{"compound": "tetragonal Ir₂Ni₂GeSi", "space_group": "P4mm, no. 99", "method": "MACE-MPA-0 (machine-learned potential)", "lowest optical phonon at the zone centre (negative if imaginary) [cm⁻¹]": 73.51}
{"compound": "hexagonal Zr₂AgAuZn₂", "space_group": "P6̄m2, no. 187", "system": "at 5 GPa", "method": "SOGGA", "density of states within about 0.2 eV of the Fermi level [states/eV per atom]": 0.491}
{"compound": "BSe", "space_group": "R-3m", "method": "PBEsol+D3", "remark": "without LO-TO splitting", "highest zone-center phonon [cm⁻¹]": 1036}
{"compound": "rhombohedral Cd₃HgSb₄As₄", "space_group": "R3m, no. 160", "system": "+1.5% biaxial strain in the (0001) plane", "method": "HSE06", "calculated band gap [eV]": 0.00}